A 2D form of CdF2 (cadmium(II) fluoride) was studied in DFT-PBEsol, where its E_vac − E_CBM equals 4.94 eV.

A sheet of SnPtSe4 (+1% biaxial strain in its plane) was studied in DFT-PBEsol, where its E_vac − E_CBM equals 4.65 eV.

Within PBE+D3, a 2D form of Bi2S3 (bismuth trisulfide) (biaxially strained in plane by +2.4%) is found to have an E_vac − E_CBM of 5.55 eV.

Within r2SCAN+rVV10, a 2D form of Sc2SnSe4 (remark: doubtful) is found to have an E_vac − E_CBM of 4.98 eV.

A 2D form of CdTeMoO6 was studied in PBE0@PBE, where its E_vac − E_CBM equals 3.89 eV.

Within HSE06@PBE, a 2D form of GaInSe2 (remark: doubtful) is found to have an E_vac − E_CBM of 4.36 eV.

Within DFT-PBEsol, a 2D form of BiSbSeTe2 (remark: doubtful) is found to have an E_vac − E_CBM of 4.29 eV.

A 2D form of Ga2TeSe (uniaxially strained by +4.5% along a shortest lattice vector) was studied in DFT-PBE (remark: doubtful), where its E_vac − E_CBM equals 4.59 eV.

A 2D form of MoSe2 (molybdenum(IV) selenide) was studied in DFT-PBE, where its E_vac − E_CBM equals 3.86 eV.

A sheet of W3S4Se2 was studied in DFT-PBE, where its E_vac − E_CBM equals 3.55 eV.

Within DFT (LDA), a 2D form of SnS2 (tin(IV) sulfide) is found to have an E_vac − E_CBM of 5.79 eV.

Within TPSS, a 2D form of ZrNBr (zirconium nitride bromide) (biaxially strained in plane by -1%) is found to have an E_vac − E_CBM of 4.51 eV.

A 2D form of MgAl2S4 (magnesium thioaluminate) was studied in PBE+D3, where its E_vac − E_CBM equals 3.19 eV.

Within HSE06@PBE, a sheet of InSe is found to have an E_vac − E_CBM of 4.02 eV.

Within HSEsol, a sheet of InI is found to have an E_vac − E_CBM of 2.57 eV.

Within rSCAN, a sheet of SnO2 is found to have an E_vac − E_CBM of 5.45 eV.

A 2D form of SnP2S6 was studied in PBE+D3, where its E_vac − E_CBM equals 5.01 eV.

A sheet of Sb2Se2Te (-1.6% biaxial strain in its plane) was studied in HSE06@PBE (remark: doubtful), where its E_vac − E_CBM equals 4.15 eV.

A 2D form of WS2 (tungsten disulphide) (biaxially strained in plane by +3%) was studied in DFT-PBEsol, where its E_vac − E_CBM equals 4.34 eV.

A sheet of MoW3Se6Te2 (+2% uniaxial strain in its plane, at right angles to a shortest lattice vector, other dimensions held) was studied in DFT-PBEsol (remark: doubtful), where its E_vac − E_CBM equals 3.53 eV.

A 2D form of GeBiSbTe4 was studied in DFT-PBEsol (remark: doubtful), where its E_vac − E_CBM equals 4.15 eV.

Within DFT-PBE, a 2D form of Sn5S9Se (remark: doubtful) is found to have an E_vac − E_CBM of 5.18 eV.

Within DFT-PBEsol, a 2D form of As2Sb2SeS3Te2 (remark: doubtful) is found to have an E_vac − E_CBM of 4.95 eV.

A 2D form of GeSe (germanium monoselenide) was studied in DFT-PBEsol, where its E_vac − E_CBM equals 3.44 eV.